First-principles data

HSE06 run on AgCu3Ni2 in P6/mmm finished: C44 = 48.51 GPa, Poisson's ratio (Hill) = 0.303, vL (polycrystal) = 4.782 km/s, S-wave velocity of the polycrystalline material = 2.543 km/s, elastic-constant Debye temperature TD = 357.3 K
SevenNet-0 (machine-learned potential) run on BeCdSe4Zn2 in R3m finished: C44 = 17.20 GPa, Poisson's ratio (Hill) = 0.345, vL (polycrystal) = 4.120 km/s, S-wave velocity of the polycrystalline material = 2.002 km/s, elastic-constant Debye temperature TD = 234.0 K
SevenNet-l3i5 (machine-learned potential) run on In3S6Sc in R3 finished: C44 = 16.93 GPa, Poisson's ratio (Hill) = 0.366, vL (polycrystal) = 4.830 km/s, S-wave velocity of the polycrystalline material = 2.218 km/s, elastic-constant Debye temperature TD = 263.4 K
SevenNet-l3i5 (machine-learned potential) run on Cu2SiTi in P4/mmm finished: C44 = 50.97 GPa, Poisson's ratio (Hill) = 0.341, vL (polycrystal) = 5.354 km/s, S-wave velocity of the polycrystalline material = 2.631 km/s, elastic-constant Debye temperature TD = 370.6 K
PET-OMat-S (machine-learned potential) run on Cu2HgPbSe4 in I-42m finished: C44 = 23.36 GPa, Poisson's ratio (Hill) = 0.351, vL (polycrystal) = 3.267 km/s, S-wave velocity of the polycrystalline material = 1.564 km/s, elastic-constant Debye temperature TD = 176.0 K
PET-OMat-S (machine-learned potential) run on AsAuCu2Te4 in I-42m finished: C44 = 18.37 GPa, Poisson's ratio (Hill) = 0.370, vL (polycrystal) = 3.260 km/s, S-wave velocity of the polycrystalline material = 1.479 km/s, elastic-constant Debye temperature TD = 162.5 K
MACE-MPA-0 (machine-learned potential) run on Ba3C4La in I4/mmm (remark: doubtful: it relaxed to a cell whose proportions differ from the given one's by over 8%) finished: C44 = 17.86 GPa, Poisson's ratio (Hill) = 0.317, vL (polycrystal) = 3.672 km/s, S-wave velocity of the polycrystalline material = 1.902 km/s, elastic-constant Debye temperature TD = 216.2 K
MACE-MPA-0 (machine-learned potential) run on YScGa in P4/nmm finished: C44 = 35.31 GPa, Poisson's ratio (Hill) = 0.272, vL (polycrystal) = 4.579 km/s, S-wave velocity of the polycrystalline material = 2.562 km/s, elastic-constant Debye temperature TD = 293.1 K
SevenNet-0 (machine-learned potential) run on InAsO4 in I-4 finished: C44 = 8.92 GPa, Poisson's ratio (Hill) = 0.232, vL (polycrystal) = 2.415 km/s, S-wave velocity of the polycrystalline material = 1.427 km/s, elastic-constant Debye temperature TD = 173.3 K
MACE-MPA-0 (machine-learned potential) run on Pt2Ta in I4/mmm finished: C44 = 92.85 GPa, Poisson's ratio (Hill) = 0.373
Stillinger-Weber (force field) run on S3Te2Zn5 in I-4m2 finished: C44 = 22.86 GPa, Poisson's ratio (Hill) = 0.359, vL (polycrystal) = 5.001 km/s, S-wave velocity of the polycrystalline material = 2.345 km/s, elastic-constant Debye temperature TD = 275.3 K
LDA run on iron (Fe) in Fm-3m (remark: doubtful) finished: C44 = 277.3 GPa, Poisson's ratio (Hill) = 0.258, vL (polycrystal) = 7.950 km/s, S-wave velocity of the polycrystalline material = 4.542 km/s, elastic-constant Debye temperature TD = 706.4 K; vs lab value: Fe (Im-3m): longitudinal speed of sound 6 km/s (polycrystal, Armco iron, commercial purity), transverse speed of sound 3.2 km/s (isotropic average); Fe (phase not stated): Debye temperature 470 K (mostly from low-temperature calorimetry); Fe (α, bcc, Im-3m): Poisson's ratio 0.29
MACE-MPA-0 (machine-learned potential) run on GaRu3 in I4/mmm finished: C44 = 106.8 GPa, Poisson's ratio (Hill) = 0.351, vL (polycrystal) = 5.468 km/s, S-wave velocity of the polycrystalline material = 2.618 km/s, elastic-constant Debye temperature TD = 363.9 K
SevenNet-0 (machine-learned potential) run on BaCl4I4Sr3 in I4mm (remark: doubtful: the cell is unstable against strain in DFT) finished: C44 = 7.05 GPa, Poisson's ratio (Hill) = 0.347, vL (polycrystal) = 3.182 km/s, S-wave velocity of the polycrystalline material = 1.540 km/s, elastic-constant Debye temperature TD = 154.4 K
PET-OMat-S (machine-learned potential) run on Al5As3GaN3 in P3m1 finished: C44 = 37.07 GPa, Poisson's ratio (Hill) = 0.320, vL (polycrystal) = 5.958 km/s, S-wave velocity of the polycrystalline material = 3.069 km/s, elastic-constant Debye temperature TD = 403.9 K
MACE-MPA-0 (machine-learned potential) run on SSeTe2Zn4 in R3m finished: C44 = 17.97 GPa, Poisson's ratio (Hill) = 0.308, vL (polycrystal) = 3.853 km/s, S-wave velocity of the polycrystalline material = 2.030 km/s, elastic-constant Debye temperature TD = 228.3 K